Relaxed structures from a DFT study of Ge on Al's site next to Y on Al's site in Al2O3 (R-3c)

They can include metastable forms, forms that only their symmetry keeps from distorting, and reference structures, such as a clean host or a free molecule. Many lattices were held, and may come from another functional. Learned potentials proposed many of the starting structures, and made any amorphous part.

A supercell with the defect (74 Al, 1 Ge, 114 O and 1 Y atoms, net moment 1 μB), relaxed in HSE06:
190
Lattice="4.7596 10.9917 -4.3321 7.1393 -9.6178 -4.3321 -11.8989 -1.374 -4.3321" pbc="T T T"
Al 0.024 0.005 -11.084
Al 0.026 -2.772 -10.607
Al -2.37 1.408 -10.608
Al 2.396 1.376 -10.586
O -0.918 -4.139 -9.769
O -3.173 -2.995 -9.779
O 1.668 -2.864 -9.756
O -0.578 -1.251 -9.778
O 6.233 0.002 -9.756
O -3.385 0.124 -9.779
O -0.713 1.275 -9.77
O -3.111 2.876 -9.757
O -0.928 4.118 -9.752
O -3.109 -5.428 -9.742
O 4.041 -1.255 -9.749
O 1.498 0.02 -9.743
O 4.045 1.265 -9.747
O 1.654 2.844 -9.741
O -3.126 5.378 -9.749
Ge -2.379 -1.373 -8.966
Al -4.764 -5.506 -8.909
Al 0.007 -5.495 -8.908
Al 2.393 -1.374 -8.909
Al 7.142 -1.381 -8.911
Al 4.762 2.748 -8.898
Al -4.765 2.758 -8.909
Al -0.002 2.753 -8.908
Al -2.418 6.859 -8.906
Al -4.758 -8.248 -8.424
Al -2.376 -4.17 -8.426
Al 2.396 -4.123 -8.433
Al -4.802 0.022 -8.426
Al 0.042 0.027 -8.426
Al 4.764 0.003 -8.424
Al 9.52 0 -8.416
Al -2.385 4.135 -8.433
Al 2.376 4.091 -8.418
Al -4.758 8.253 -8.424
O -3.832 -9.618 -7.588
O -6.412 -8.354 -7.59
O -1.656 -8.357 -7.574
O -4.036 -6.775 -7.575
O 0.724 -6.758 -7.574
O -6.225 -5.51 -7.595
O -1.455 -5.52 -7.573
O 3.308 -5.487 -7.576
O -4.046 -4.265 -7.589
O 0.757 -4.261 -7.588
O 5.496 -4.234 -7.585
O -1.559 -2.757 -7.588
O -6.446 -2.646 -7.588
O 3.127 -2.637 -7.596
O 7.865 -2.644 -7.605
O -3.985 -1.392 -7.589
O 0.96 -1.373 -7.589
O 5.683 -1.376 -7.59
O 10.44 -1.371 -7.574
O -6.431 -0.1 -7.573
O 3.128 -0.109 -7.575
O 7.872 -0.111 -7.574
O -1.592 0.027 -7.59
O -4.049 1.516 -7.589
O 0.75 1.499 -7.573
O 5.488 1.49 -7.588
O 10.248 1.482 -7.574
O 3.307 2.743 -7.573
O -6.227 2.762 -7.575
O -1.447 2.784 -7.588
O 8.058 2.755 -7.606
O -4.038 4.025 -7.595
O 0.732 4.006 -7.575
O 5.483 4.014 -7.578
O -6.408 5.61 -7.59
O -1.66 5.607 -7.576
O 3.105 5.594 -7.574
O -3.84 6.876 -7.585
O -6.4 8.133 -7.605
O -1.66 8.13 -7.573
O -4.023 9.732 -7.578
O 0.912 6.841 -7.532
Al 9.513 -2.77 -6.752
Al 7.125 1.391 -6.752
Al -7.145 -6.865 -6.744
Al -2.39 -6.881 -6.73
Al 2.372 -6.85 -6.726
Al -4.832 -2.807 -6.75
Al 0.09 -2.782 -6.75
Al 4.76 -2.756 -6.744
Al -7.143 1.389 -6.729
Al 2.396 1.37 -6.729
Al -2.394 1.467 -6.75
Al -4.751 5.5 -6.744
Al -0.012 5.478 -6.726
Al 4.759 5.495 -6.733
Al -2.379 9.619 -6.733
Al -4.77 -5.509 -6.256
Al -0.008 -5.506 -6.254
Al 4.765 -5.502 -6.259
Al -7.143 -1.361 -6.254
Al 2.398 -1.377 -6.256
Al 7.107 -1.384 -6.275
Al -9.524 2.734 -6.254
Al 0.014 2.745 -6.254
Al -4.765 2.765 -6.256
Al 4.752 2.76 -6.254
Al -2.376 6.876 -6.259
Al 7.133 6.869 -6.259
Al 2.382 -9.598 -6.244
Al 2.363 6.861 -6.244
Y -2.378 -1.374 -5.985
O 4.035 -9.733 -5.421
O 1.644 -8.129 -5.402
O 6.405 -8.147 -5.425
O -0.923 -6.877 -5.406
O 3.839 -6.863 -5.414
O -3.116 -5.658 -5.405
O 1.647 -5.618 -5.41
O 6.413 -5.62 -5.416
O -5.582 -4.054 -5.434
O -0.722 -4.013 -5.401
O 4.047 -4.023 -5.417
O -3.466 -3.02 -5.369
O 1.544 -2.808 -5.434
O 6.206 -2.76 -5.424
O -8.068 -2.738 -5.41
O -10.241 -1.48 -5.403
O -5.492 -1.489 -5.402
O -0.409 -1.493 -5.37
O 4.038 -1.49 -5.42
O -7.872 0.117 -5.405
O 1.7 0.129 -5.405
O 6.394 0.118 -5.437
O -3.261 0.391 -5.37
O -10.444 1.361 -5.415
O -5.72 1.407 -5.405
O -0.922 1.379 -5.402
O 3.851 1.385 -5.408
O -7.882 2.642 -5.409
O 1.66 2.638 -5.406
O -3.099 2.74 -5.433
O 6.374 2.66 -5.41
O -5.487 4.242 -5.42
O -0.716 4.234 -5.411
O 4.022 4.243 -5.414
O -3.297 5.515 -5.417
O 1.46 5.488 -5.402
O 6.207 5.5 -5.417
O -0.734 6.755 -5.414
O 4.023 6.771 -5.424
O 1.654 8.36 -5.421
O 6.417 8.352 -5.413
O 3.834 9.617 -5.422
Al 4.754 -8.241 -4.58
Al 2.41 -4.15 -4.574
Al -9.519 -0.002 -4.566
Al 4.758 -0.005 -4.576
Al 2.38 4.123 -4.566
Al -2.369 4.161 -4.574
Al 4.766 8.248 -4.58
Al -2.378 -4.209 -4.54
Al -4.834 0.043 -4.54
Al 0.076 0.043 -4.54
Al 2.373 -6.873 -4.092
Al -4.792 -2.802 -4.077
Al 0.064 -2.75 -4.077
Al 4.752 -2.76 -4.101
Al -7.162 1.393 -4.086
Al -2.409 1.429 -4.077
Al 2.409 1.385 -4.086
Al 0.008 5.491 -4.092
Al 4.756 5.498 -4.092
O 3.106 -5.39 -3.253
O -1.656 -2.839 -3.302
O -4.008 -1.267 -3.301
O -1.471 -0.017 -3.302
O 3.106 5.38 -3.256
O 0.93 -4.13 -3.241
O 3.115 -2.868 -3.243
O 0.761 -1.257 -3.2
O -6.225 0.01 -3.242
O 3.305 0.005 -3.242
O -4.049 1.286 -3.199
O 0.743 1.266 -3.242
O -1.646 2.869 -3.242
O 3.111 2.865 -3.241
O 0.923 4.115 -3.245
Al -2.379 -1.374 -2.4
Al 2.402 -1.376 -2.394
Al 0.002 2.747 -2.401
Al 0.017 -0.011 -1.912
